DFT results

| crystal | case | theory | remark | result |
|---|---|---|---|---|
| ZrCl4 adsorbed on amorphous SiO2 (F: 4.1 nm⁻²) | not dissociated, surface concentration 0.69E14 cm-2 | rev-vdW-DF2//r²SCAN+rVV10 | not checked against measurements; one small patch, and a learned potential made the glass; the surface is metastable, as it has a lower form | energy of adsorption, negative when adsorption is favorable -0.47 eV |
| amorphous InGaZnO4 (cooled at 270 K/ps) | Ga atom (bonded to 4 O; to 5 O without the defect; 3.19 Å from the defect) at interstitial H (charge -1; as H on metal; nearest metals Zn at 1.7 Å, In at 1.8 Å, Zn at 2.9 Å, Ga at 3.2 Å and In at 3.4 Å) | HSE06 on r²SCAN geometries | such values missed their lab check; a learned potential made the glass; usually not the lowest form at this charge; includes a lasting rearrangement of the glass | ⁷¹Ga quadrupolar coupling constant C_Q -18.0 MHz |
| decomposition of surface-bound N2H4 to surface-bound NH2NH and hydrogen adatom on Ru(0001) | - | harmonic transition-state theory on RPBE//rev-vdW-DF2 | - | base-10 logarithm of the forward reaction rate constant in s⁻¹ at 200 °C 5.7; base-10 logarithm of the forward reaction rate constant in s⁻¹ at 300 °C 7.1; base-10 logarithm of the forward reaction rate constant in s⁻¹ at 400 °C 8.0; log10 of the reverse rate coefficient in s⁻¹ per surface site at 300 °C, for unit coverages of the reacting species 1.1; log10 of the reactive sticking coefficient at 300 °C -3.7 |
| Si(100)-(2×1):H with one H on each dimer atom | etch step (*Si)2(*SiH)SiH + HCl(g) → (*Si)2SiHCl + *SiH2 (HCl breaking the Si-Si dimer bond), 1.18 nm² supercell | r²SCAN+rVV10 | - | interatomic Si-Cl distance in the activated complex (bond made by the reaction) 3.15 Å; interatomic Si-H distance in the activated complex (bond made by the reaction) 1.71 Å; r(Cl-H) at the TS, bond broken 1.93 Å; Si-Si interatomic distance at the saddle point, a bond the reaction breaks 2.90 Å; lower bound on the imaginary-mode wavenumber of the transition state 599 cm-1 |
| hydroxylated monoclinic HfO2(-111) slab carrying 2.3 bridging and 2.3 terminal OH groups per square nanometer | band of the bend of OH bonded to two Hf (the higher in wavenumber of 2 such; one mode per cell) at the reacting site before the step Mo(CO)6 → Mo(CO)5* + CO, 1.3 nm² surface cell | rev-vdW-DF2 | such values missed their lab check in r2SCAN+rVV10 | harmonic vibrational wavenumber ν̃ 1080 cm-1 |
| interstitial molecular O2 in amorphous indium zinc oxide (In:Zn = 1:5) | at a site beside a void where it rests at charge 0 as a triplet O2 molecule, with O bonded to In at 2.62 Å, and O bonded to Zn at 2.44 Å | HISS | a learned potential made the glass; not checked against measurements, and a related check on crystals missed; one site in one model; includes a lasting rearrangement of the glass | defect correlation energy U_eff 1.08 eV |